Computed values

silicon, substitutional gold dopant paired with vanadium in an interstitial position, charge +2, S = 1, approximately C2v symmetry / PBEsol on HSE06 geometries / total spin population on the Au atoms -0.04 electrons / total spin population on the Si atoms 0.74 electrons / total spin population on the V atoms 1.30 electrons
germanium, substitutional gold dopant, measured cell parameters, net charge 0, electron spin 1/2, defect symmetry close to Cs / HSE06 hybrid DFT (remark: sensitive to the k-mesh) / total spin population on the Au atoms 0.15 electrons / total spin population on the Ge atoms 0.85 electrons
InGaZnO4 [P2/m], Au on Ga's site, Ga and Zn ordered in rows, charge -1, spin 1/2, about Cs symmetry / PBEsol on HSE06 geometries / total spin population on the Au atoms 0.46 electrons / total spin population on the Ga atoms 0.01 electrons / total spin population on the In atoms 0.00 electrons / total spin population on the O atoms 0.53 electrons / total spin population on the Zn atoms 0.01 electrons